Simulation summary

cubic zinc telluride, O(i) defect by DD-RSH-CAM -> distance from the O atom to its nearest neighbour, Zn (charge 0) 1.87 Å, distance from the O atom to its nearest neighbour, Zn (charge -2) 2.00 Å